Calculated properties

At the r²SCAN+rVV10 level, Ba2TiNbO6 [P4/mmm] (+2.25% shear strain between [100] and [001]) shows an average DOS within approximately ±0.2 eV of the Fermi level of 0.212 states/eV per atom.
According to rVV10+U, La2ZnSi [No. 123] (remark: doubtful) has an average DOS within approximately ±0.2 eV of the Fermi level of 0.571 states/eV per atom.
At the DFT (r2SCAN) level, Ca2TaO4 [No. 139] shows an average DOS within approximately ±0.2 eV of the Fermi level of 0.343 states/eV per atom.
According to DFT-LDA, Hf3Ni2Si3Ge [No. 8] has an average DOS within approximately ±0.2 eV of the Fermi level of 0.344 states/eV per atom.